crystal, system, method, remark, reaction energy (from the separated reactants to the adsorbed products) [eV], reaction energy (from the separated reactants to the separated products) [eV], desorption energy of the gaseous product [eV]
bare Mo(110) surface, "reaction C8H20NSi* + H2 → SiMe2(nBu)(NMe2) + H* at a full inhibitor layer of butyl(dimethylamino)dimethylsilane (bound by SiMe2(nBu)(NMe2) → SiC8H20N* + ½ H2; 2.0 per nm²), A = 1.54 nm² per cell", optB88-vdW//r2SCAN+rVV10, r2SCAN+rVV10 missed its lab check on layers' densities and losses, -0.51, 0.75, 1.26